[rev-vdW-DF2] the transition state for diffusion of Cl into the Rh(110) surface, 1.6 Cl atoms/nm², between its most stable site on the surface and that 2.15 to 4.3 Å deep: vibrational frequency of Cl in the fixed host (lower of two modes across the path) = 372 cm⁻¹, vibrational frequency of Cl in the fixed host (higher of two modes across the path) = 388 cm⁻¹